Relaxed structures from a DFT study of Ge on P's site at the B core of the 30° Shockley partial in BP (F-43m)

They can include metastable forms and reference structures, such as a clean host or a free molecule. Learned potentials proposed many of the starting structures, and made any amorphous part.

The defect in the dipole's cell (B288GeP287, charge -1), relaxed in r2SCAN:
576
Lattice="17.1489 -15.7539 0.7958 16.2748 15.7539 -0.6512 0 0 12.8304" pbc="T T T"
P 10.004 7.538 -0.247
B 11.877 8.188 -0.156
B 22.994 8.189 -0.194
P 13.77 4.907 -0.101
P 19.336 4.908 -0.08
B 15.624 5.56 -0.08
B 21.173 5.57 -0.122
P 15.607 7.525 -0.094
P 21.155 7.524 -0.133
B 17.461 8.176 -0.089
P 17.465 10.139 -0.069
P 11.891 10.164 -0.139
B 13.766 10.81 -0.078
B 19.317 10.789 -0.086
P 17.544 2.287 -0.011
B 13.817 2.943 -0.047
B 19.378 2.947 -0.035
P 13.809 12.78 -0.016
P 19.341 12.752 -0.035
B 15.685 13.431 0.01
P 10.334 -0.368 0.146
P 15.791 -0.334 0.087
B 12.126 0.313 0.075
B 17.62 0.323 0.068
B 10.367 -2.345 0.243
B 21.471 -2.282 0.215
P 23.413 -5.561 0.361
B 8.578 -5.027 0.379
B 25.273 -4.88 0.446
P 8.58 -3.116 0.375
P 25.29 -2.889 0.406
P 6.719 -5.63 0.47
B 4.905 -2.349 0.573
B 27.188 -2.34 0.693
P 4.957 -0.354 0.705
B 3.177 0.331 0.787
P 32.959 -0.334 0.925
B 31.143 0.336 0.968
P 3.362 2.309 0.958
B 5.263 2.951 1.032
Ge 27.344 -0.293 1.055
P 5.303 4.921 1.102
B 27.6 3.014 1.232
P 27.618 4.955 1.259
B 7.186 5.55 1.256
B 9.068 8.211 1.324
P 9.144 2.24 1.431
P 25.76 2.392 1.431
P 10.962 4.901 1.424
B 23.935 5.609 1.379
P 23.923 7.547 1.383
B 11.002 2.929 1.49
B 22.143 2.965 1.511
P 16.56 4.905 1.533
P 22.107 4.924 1.47
B 12.825 5.56 1.483
B 18.405 5.559 1.523
P 12.813 7.531 1.465
P 18.386 7.519 1.511
B 14.676 8.182 1.505
B 20.231 8.172 1.483
P 20.231 10.127 1.499
P 14.687 10.151 1.527
B 16.549 10.801 1.545
P 7.673 -0.543 1.599
B 20.404 0.331 1.647
P 14.763 2.286 1.582
P 20.318 2.295 1.569
B 16.606 2.942 1.58
P 16.588 12.767 1.601
B 18.447 13.424 1.595
B 16.82 -12.772 1.746
P 13.025 -0.344 1.713
P 18.574 -0.33 1.675
P 24.062 -0.27 1.688
B 9.384 0.29 1.716
B 14.855 0.322 1.682
P 14.962 -13.433 1.753
P 16.866 -10.808 1.806
B 18.727 -10.155 1.824
P 18.744 -8.188 1.848
B 15.034 -7.53 1.844
P 15.02 -5.571 1.833
B 16.864 -4.914 1.823
P 11.288 -2.981 1.849
P 16.823 -2.952 1.777
B 13.112 -2.307 1.789
B 18.665 -2.294 1.775
B 13.185 -10.142 1.855
P 13.189 -8.188 1.873
B 20.606 -7.537 1.889
P 20.6 -5.565 1.873
B 11.319 -4.939 1.887
B 22.46 -4.903 1.93
P 22.433 -2.929 1.865
B 24.284 -2.233 1.919
P 24.352 -8.212 2.03
B 9.498 -7.564 1.97
P 9.49 -5.623 1.976
B 7.649 -2.438 1.966
B 25.712 0.558 2.037
P 26.232 -5.552 2.095
B 5.798 -4.983 2.096
P 5.81 -3.039 2.128
B 28.119 -4.925 2.257
P 28.139 -2.95 2.295
B 6.029 0.294 2.279
B 30.045 -2.306 2.389
P 2.266 -0.343 2.373
B 0.451 0.33 2.417
P 30.238 -0.324 2.568
P 6.213 2.259 2.628
B 28.488 0.37 2.68
P 28.517 2.337 2.787
B 8.13 2.867 2.942
P 8.132 4.87 2.904
B 26.699 5.617 2.885
B 24.838 3.129 2.99
P 24.838 5.022 2.982
B 10.005 5.548 2.993
P 10.005 7.538 2.962
B 23.001 8.181 3.014
P 11.96 2.275 3.142
P 23.057 2.332 3.121
P 13.768 4.905 3.107
P 19.34 4.907 3.127
B 15.623 5.559 3.127
B 21.178 5.569 3.085
P 15.607 7.525 3.113
P 21.158 7.523 3.074
B 11.878 8.186 3.056
B 17.462 8.177 3.118
P 17.469 10.141 3.137
P 11.891 10.163 3.072
B 13.765 10.809 3.133
B 19.323 10.793 3.12
B 23.071 0.349 3.231
P 17.55 2.288 3.195
B 13.812 2.94 3.162
B 19.384 2.946 3.171
P 13.803 12.779 3.192
P 19.357 12.757 3.169
B 15.681 13.43 3.222
P 17.725 -13.438 3.338
P 15.807 -0.333 3.291
P 21.292 -0.318 3.292
B 12.067 0.313 3.305
B 17.638 0.324 3.272
B 14.073 -12.754 3.388
B 19.598 -12.777 3.364
P 14.103 -10.799 3.439
P 19.649 -10.811 3.429
B 15.95 -10.145 3.421
P 15.961 -8.185 3.443
B 17.813 -7.531 3.448
P 17.801 -5.568 3.436
B 14.089 -4.919 3.437
P 14.05 -2.959 3.395
P 19.611 -2.95 3.404
B 15.884 -2.297 3.369
B 21.456 -2.282 3.425
P 10.233 -0.375 3.376
B 21.523 -10.166 3.489
P 10.427 -8.202 3.549
P 21.544 -8.19 3.509
B 12.266 -7.536 3.488
P 12.253 -5.584 3.479
B 19.652 -4.914 3.457
B 10.352 -2.331 3.455
B 23.416 -7.538 3.6
P 23.421 -5.548 3.568
B 8.553 -4.963 3.593
P 8.54 -3.002 3.59
P 25.306 -2.866 3.604
P 6.717 -5.625 3.679
B 25.295 -4.866 3.652
B 4.938 -2.351 3.778
B 27.235 -2.255 3.904
P 5.079 -0.373 3.886
B 25.785 0.543 3.891
B 3.25 0.321 3.965
P 27.478 -0.282 4.182
P 32.951 -0.337 4.158
B 31.139 0.33 4.202
P 3.376 2.303 4.157
B 5.27 2.942 4.229
P 5.309 4.918 4.304
B 27.615 3.039 4.412
P 25.791 2.4 4.488
P 27.623 4.971 4.461
B 7.189 5.55 4.461
B 9.069 8.214 4.531
P 9.118 2.23 4.647
P 10.956 4.894 4.633
B 23.931 5.616 4.614
P 23.922 7.552 4.609
B 10.989 2.919 4.7
B 22.136 2.968 4.728
P 16.561 4.905 4.739
P 22.103 4.927 4.687
B 12.823 5.555 4.691
B 18.406 5.559 4.729
P 12.813 7.526 4.672
P 18.385 7.518 4.717
B 14.677 8.179 4.712
B 20.23 8.171 4.69
P 14.69 10.147 4.732
P 20.228 10.124 4.708
P 24.173 -0.266 4.773
P 14.766 2.286 4.787
P 20.312 2.296 4.786
B 16.607 2.942 4.786
B 16.553 10.798 4.751
P 16.594 12.764 4.804
B 18.454 13.422 4.797
P 13.043 -0.343 4.902
P 18.56 -0.33 4.903
B 14.865 0.322 4.877
B 20.38 0.33 4.881
P 14.963 -13.436 4.967
B 16.82 -12.771 4.96
P 16.865 -10.807 5.015
B 18.726 -10.152 5.033
P 15.02 -5.57 5.042
B 16.863 -4.914 5.032
P 11.292 -2.981 5.049
P 16.821 -2.952 4.987
B 13.115 -2.306 4.991
B 18.661 -2.295 4.986
B 9.276 0.279 4.985
B 13.188 -10.135 5.06
P 13.191 -8.184 5.081
P 18.745 -8.185 5.056
B 15.035 -7.529 5.052
B 20.608 -7.533 5.097
P 20.604 -5.56 5.08
B 11.321 -4.94 5.089
B 22.467 -4.896 5.136
P 22.442 -2.919 5.068
B 24.306 -2.224 5.112
P 24.353 -8.211 5.236
B 9.498 -7.564 5.167
P 9.492 -5.624 5.164
P 26.23 -5.546 5.304
B 5.793 -4.987 5.309
B 7.623 -2.431 5.263
P 5.797 -3.046 5.354
B 28.111 -4.915 5.46
P 28.142 -2.934 5.523
B 30.04 -2.307 5.604
P 2.301 -0.344 5.56
B 0.487 0.329 5.607
B 5.915 0.312 5.551
P 7.614 -0.538 5.665
P 30.158 -0.322 5.787
P 6.189 2.271 5.85
B 28.306 0.358 5.868
P 28.466 2.337 5.989
P 8.127 4.874 6.114
B 26.703 5.611 6.092
B 8.12 2.876 6.153
B 24.901 2.969 6.184
P 24.87 4.939 6.182
B 10.003 5.548 6.201
P 10.005 7.538 6.167
B 22.994 8.191 6.223
P 11.97 2.276 6.345
P 23.082 2.315 6.32
P 13.771 4.905 6.314
P 19.335 4.909 6.336
B 15.624 5.559 6.335
B 21.172 5.571 6.294
P 15.607 7.524 6.321
P 21.155 7.525 6.283
B 11.878 8.187 6.258
B 17.461 8.175 6.326
P 17.467 10.138 6.346
P 11.893 10.165 6.274
B 13.769 10.807 6.336
B 19.318 10.789 6.329
B 23.222 0.357 6.407
P 17.543 2.287 6.405
B 13.818 2.941 6.368
B 19.377 2.948 6.38
P 13.814 12.774 6.397
P 19.342 12.752 6.38
B 15.69 13.429 6.424
P 17.737 -13.439 6.541
P 15.79 -0.334 6.504
P 21.373 -0.318 6.475
B 12.127 0.313 6.491
B 17.617 0.323 6.486
B 14.052 -12.77 6.595
B 19.607 -12.779 6.566
P 14.093 -10.806 6.646
P 19.653 -10.812 6.633
B 15.946 -10.151 6.629
P 17.802 -5.567 6.644
B 14.085 -4.919 6.646
P 14.045 -2.958 6.604
P 19.618 -2.945 6.61
B 15.878 -2.298 6.579
B 21.469 -2.281 6.63
P 10.334 -0.368 6.561
B 21.526 -10.169 6.694
P 15.959 -8.187 6.651
P 21.546 -8.191 6.715
B 12.263 -7.537 6.697
B 17.812 -7.532 6.656
P 12.248 -5.583 6.688
B 19.656 -4.912 6.664
B 10.367 -2.344 6.658
P 10.421 -8.197 6.758
B 23.416 -7.538 6.807
P 23.419 -5.548 6.776
B 8.578 -5.027 6.795
P 8.58 -3.116 6.79
P 25.294 -2.859 6.82
P 6.718 -5.628 6.886
B 25.29 -4.864 6.863
B 4.906 -2.349 6.989
B 27.213 -2.254 7.136
P 4.961 -0.354 7.12
B 3.182 0.331 7.202
P 32.97 -0.337 7.337
B 31.154 0.332 7.377
P 3.365 2.309 7.373
B 5.264 2.951 7.447
P 27.37 -0.282 7.493
P 5.305 4.922 7.517
B 27.602 3.024 7.645
P 27.619 4.965 7.674
B 7.187 5.551 7.671
B 9.069 8.211 7.737
P 9.144 2.239 7.846
P 25.769 2.396 7.831
P 10.962 4.9 7.839
B 23.934 5.61 7.795
P 23.923 7.549 7.8
B 11.002 2.928 7.905
B 22.143 2.965 7.926
P 16.56 4.905 7.949
P 22.106 4.925 7.886
B 12.825 5.558 7.896
B 18.405 5.56 7.939
P 12.814 7.528 7.877
P 18.386 7.519 7.926
B 14.677 8.18 7.92
B 20.231 8.173 7.899
P 14.688 10.148 7.942
P 20.231 10.127 7.915
P 7.674 -0.543 8.014
P 14.762 2.285 7.998
P 20.318 2.295 7.985
B 16.605 2.942 7.996
B 16.551 10.799 7.959
P 16.59 12.765 8.016
B 18.448 13.423 8.01
P 13.025 -0.344 8.129
P 18.575 -0.33 8.092
P 24.077 -0.275 8.088
B 9.384 0.29 8.131
B 14.854 0.322 8.099
B 20.405 0.331 8.064
P 14.968 -13.436 8.167
B 16.825 -12.773 8.161
P 16.867 -10.809 8.221
B 18.728 -10.155 8.239
P 15.02 -5.571 8.249
B 16.864 -4.914 8.238
P 16.823 -2.951 8.193
B 13.112 -2.307 8.205
B 18.665 -2.294 8.191
B 13.186 -10.14 8.27
P 13.19 -8.187 8.288
P 18.745 -8.187 8.263
B 15.034 -7.53 8.259
B 20.607 -7.536 8.304
P 20.601 -5.564 8.288
B 11.319 -4.939 8.303
B 22.462 -4.901 8.346
P 11.288 -2.98 8.264
P 22.432 -2.928 8.28
B 24.285 -2.233 8.339
P 24.353 -8.21 8.445
B 9.497 -7.562 8.386
P 9.49 -5.621 8.392
B 7.649 -2.438 8.381
B 25.766 0.535 8.4
P 26.233 -5.55 8.51
B 5.798 -4.982 8.513
P 5.81 -3.038 8.544
B 28.118 -4.923 8.663
P 28.155 -2.949 8.729
B 6.03 0.294 8.695
B 30.058 -2.314 8.804
P 2.271 -0.343 8.786
B 0.458 0.329 8.829
P 30.249 -0.334 8.966
B 28.468 0.333 9.024
P 6.214 2.259 9.043
P 28.514 2.329 9.19
P 8.132 4.869 9.319
B 26.699 5.618 9.3
B 8.13 2.867 9.357
B 24.844 3.112 9.402
P 24.841 5.013 9.393
B 10.005 5.547 9.407
P 10.005 7.536 9.375
B 23.001 8.181 9.43
P 23.06 2.331 9.535
P 13.767 4.905 9.522
P 19.34 4.907 9.542
B 15.622 5.559 9.543
B 21.179 5.569 9.501
P 15.607 7.525 9.529
P 21.158 7.523 9.49
B 11.878 8.183 9.464
B 17.461 8.177 9.534
P 11.892 10.157 9.482
B 13.765 10.806 9.547
B 19.322 10.793 9.536
B 23.098 0.351 9.644
P 11.96 2.275 9.557
P 17.55 2.288 9.611
B 13.812 2.94 9.578
B 19.385 2.946 9.587
P 17.469 10.141 9.553
P 13.806 12.775 9.613
P 19.357 12.757 9.585
B 15.682 13.429 9.636
P 15.807 -0.333 9.707
P 21.308 -0.318 9.703
B 12.067 0.313 9.72
B 17.638 0.324 9.688
P 17.728 -13.439 9.753
B 14.075 -12.764 9.799
B 19.6 -12.777 9.779
P 19.65 -10.811 9.844
B 15.95 -10.149 9.835
P 14.05 -2.959 9.81
P 19.613 -2.949 9.819
B 15.884 -2.297 9.785
B 21.459 -2.282 9.841
P 10.232 -0.375 9.791
P 14.101 -10.803 9.853
B 21.523 -10.166 9.904
P 15.96 -8.186 9.858
P 21.545 -8.19 9.924
B 12.266 -7.536 9.903
B 17.813 -7.532 9.863
P 12.253 -5.583 9.895
P 17.801 -5.568 9.851
B 14.089 -4.919 9.853
B 19.653 -4.914 9.872
B 10.351 -2.331 9.87
P 10.426 -8.2 9.964
B 23.416 -7.539 10.015
P 23.421 -5.549 9.983
B 8.553 -4.962 10.009
P 8.54 -3.002 10.006
P 25.309 -2.871 10.023
P 6.717 -5.625 10.095
B 25.295 -4.871 10.068
B 4.938 -2.351 10.194
B 27.243 -2.264 10.328
P 5.078 -0.373 10.302
B 25.813 0.527 10.286
B 3.248 0.321 10.381
P 27.505 -0.29 10.581
P 32.953 -0.337 10.561
B 31.141 0.329 10.61
P 3.375 2.302 10.572
B 5.27 2.942 10.644
P 5.308 4.917 10.72
B 27.618 3.033 10.824
P 25.799 2.385 10.9
P 27.624 4.968 10.872
B 7.188 5.548 10.876
B 9.067 8.21 10.945
P 10.956 4.895 11.048
B 23.935 5.608 11.028
P 23.923 7.548 11.023
P 9.118 2.23 11.062
B 10.989 2.92 11.115
B 22.139 2.966 11.144
P 22.105 4.925 11.101
B 12.822 5.556 11.106
B 18.405 5.559 11.145
P 12.812 7.528 11.086
P 18.385 7.519 11.133
B 14.676 8.18 11.128
B 20.23 8.171 11.105
P 14.688 10.148 11.149
P 20.227 10.124 11.124
P 24.194 -0.273 11.19
P 14.766 2.286 11.202
P 20.315 2.295 11.2
B 16.607 2.943 11.201
P 16.56 4.905 11.155
B 16.552 10.799 11.166
P 16.592 12.766 11.221
B 18.452 13.423 11.212
P 13.042 -0.343 11.317
P 18.566 -0.331 11.315
B 14.865 0.323 11.292
B 20.39 0.33 11.293
P 14.963 -13.437 11.383
B 16.82 -12.772 11.373
P 16.865 -10.807 11.43
B 18.726 -10.153 11.448
B 16.864 -4.914 11.447
P 16.822 -2.952 11.402
B 13.115 -2.306 11.406
B 18.663 -2.295 11.401
B 9.275 0.279 11.4
B 13.189 -10.137 11.474
P 13.191 -8.185 11.495
P 18.744 -8.186 11.471
B 15.035 -7.529 11.467
B 20.607 -7.534 11.512
P 15.02 -5.571 11.457
P 20.603 -5.562 11.495
B 11.321 -4.94 11.504
P 11.292 -2.982 11.464
P 22.444 -2.921 11.484
B 24.311 -2.234 11.533
B 9.498 -7.565 11.582
P 9.492 -5.625 11.579
B 22.466 -4.9 11.552
P 24.352 -8.214 11.652
P 26.228 -5.553 11.72
B 5.793 -4.987 11.724
B 7.623 -2.431 11.678
P 5.797 -3.046 11.769
B 28.115 -4.929 11.864
P 28.138 -2.962 11.943
B 30.034 -2.307 12.02
P 2.295 -0.344 11.974
B 0.477 0.33 12.022
B 5.913 0.312 11.967
P 7.613 -0.538 12.08
P 30.166 -0.318 12.189
B 28.362 0.381 12.211
P 6.188 2.271 12.265
P 28.476 2.332 12.396
P 8.127 4.873 12.53
B 26.705 5.605 12.507
B 8.12 2.876 12.569
B 24.905 2.959 12.604
P 24.874 4.93 12.596
B 10.003 5.548 12.616
P 23.085 2.311 12.736
B 23.229 0.356 12.825
P 11.97 2.276 12.76
P 21.38 -0.319 12.889
P 17.733 -13.439 12.957
B 14.052 -12.762 13.008
B 19.605 -12.78 12.981
P 19.651 -10.814 13.048
B 15.947 -10.148 13.044
P 14.045 -2.959 13.018
P 19.619 -2.945 13.025
B 15.879 -2.298 12.993
P 14.096 -10.803 13.061
B 21.524 -10.172 13.109
P 15.96 -8.186 13.066
P 21.543 -8.196 13.131
B 12.263 -7.539 13.111
B 17.813 -7.531 13.071
P 12.248 -5.584 13.103
P 17.803 -5.567 13.059
B 14.085 -4.92 13.061
B 19.657 -4.912 13.079
P 10.422 -8.202 13.172
B 23.41 -7.546 13.222
